Task: estimate the MACE-MPA-0 (machine-learned potential) result for InB4NAs4 in R3m (-2.4% biaxial strain in the (10-10) plane).
Answer: energy relative to the unstrained structure 11.97 meV atom⁻¹ and average of the two in-plane principal stresses (tension taken as positive) -5.729 GPa

Task: estimate the DFT (r2SCAN) result for Ag2CdSnSe4 in I-42m (+4.5% biaxial strain in the (110) plane).
Answer: energy relative to the unstrained structure 25.70 meV atom⁻¹ and average of the two in-plane principal stresses (tension taken as positive) 3.237 GPa

Q: What does PET-MAD-S 1.6 (machine-learned potential) give for CdZn4Se5 in R3m (-1.5% biaxial strain in the (0001) plane)?
A: The energy relative to the unstrained structure is 3.742 meV atom⁻¹ and the average of the two in-plane principal stresses (tension taken as positive) is -1.727 GPa.

Q: What does DFT (r2SCAN) give for KAgO<sub>2</sub> in C2/c, no. 15 (+0.5% (001) biaxial strain)?
A: The energy relative to the unstrained structure is 0.158 meV atom⁻¹ and the average of the two in-plane principal stresses (tension taken as positive) is 0.253 GPa.

Q: What does rVV10 give for hexagonal GeSb<sub>4</sub>Te<sub>7</sub> (+0.75% strain applied along the [11-20] axis)?
A: The energy relative to the unstrained structure is 0.304 meV atom⁻¹ and the uniaxial tensile stress (negative in compression) is 0.389 GPa.

Task: estimate the r2SCAN+D3(BJ) result for montroydite (HgO) in Pnma (+1% biaxial strain in the (001) plane).
Answer: energy relative to the unstrained structure 0.894 meV atom⁻¹ and average of the two in-plane principal stresses (tension taken as positive) 0.880 GPa

Q: What does DFT (r2SCAN) give for Cd<sub>3</sub>Zn<sub>3</sub>SeTe<sub>5</sub> in P3m1, no. 156 (+1% strain applied along the [0001] axis)?
A: The energy relative to the unstrained structure is 0.707 meV atom⁻¹ and the uniaxial tensile stress (negative in compression) is 0.736 GPa.

Q: What does DFT (r2SCAN) give for CsRbAu<sub>2</sub>Te<sub>2</sub>Se<sub>4</sub> in C2, no. 5 (+1% strain applied along the [100] axis)?
A: The energy relative to the unstrained structure is 0.264 meV atom⁻¹ and the uniaxial tensile stress (negative in compression) is 0.251 GPa.

Task: estimate the PET-MAD-S 1.6 (machine-learned potential) result for La<sub>4</sub>Pd<sub>2</sub>Zn<sub>2</sub>BC in I4/mmm, no. 139 (-2.4% strain applied along the [100] axis).
Answer: energy relative to the unstrained structure 1.421 meV atom⁻¹ and uniaxial tensile stress (negative in compression) -0.881 GPa

Task: estimate the PET-OMat-S+D3(BJ) (machine-learned potential) result for WMo<sub>2</sub>S<sub>4</sub>Te<sub>2</sub> in Cm, no. 8 (-1% strain applied along the [010] axis).
Answer: energy relative to the unstrained structure 1.168 meV atom⁻¹ and uniaxial tensile stress (negative in compression) -1.899 GPa

Q: What does DFT-PBEsol give for CaPtPb<sub>2</sub>O<sub>6</sub> in Cmmm, no. 65 (+4.5% strain applied along the [100] axis)?
A: The energy relative to the unstrained structure is 13.79 meV atom⁻¹ and the uniaxial tensile stress (negative in compression) is 6.976 GPa.

Q: What does r2SCAN+rVV10 give for MgB<sub>2</sub>GeO<sub>6</sub> in R-3, no. 148 (+1.5% (11-20) biaxial strain)?
A: The energy relative to the unstrained structure is 4.264 meV atom⁻¹ and the average of the two in-plane principal stresses (tension taken as positive) is 5.119 GPa.

Task: estimate the DFT (r2SCAN) result for Sc<sub>2</sub>S<sub>2</sub>Te in Immm, no. 71 (+4.5% (100) biaxial strain).
Answer: energy relative to the unstrained structure 34.91 meV atom⁻¹ and average of the two in-plane principal stresses (tension taken as positive) 4.606 GPa

Q: What does BLYP give for Ga<sub>2</sub>Se<sub>2</sub>Te in I4<sub>1</sub>md, no. 109 (+3% (100) biaxial strain)?
A: The energy relative to the unstrained structure is 7.212 meV atom⁻¹ and the average of the two in-plane principal stresses (tension taken as positive) is 1.191 GPa.

Q: What does DFT (LDA) give for ZrTeS4 in P2/m (+5.4% shear strain between [100] and [010])?
A: The energy relative to the unstrained structure is 2.863 meV atom⁻¹ and the shearing stress is 0.757 GPa.

Q: What does DFT (r2SCAN) give for Ge<sub>4</sub>RuP<sub>4</sub> in P1, no. 1 (+1.5% (001) biaxial strain)?
A: The energy relative to the unstrained structure is 5.723 meV atom⁻¹ and the average of the two in-plane principal stresses (tension taken as positive) is 3.290 GPa.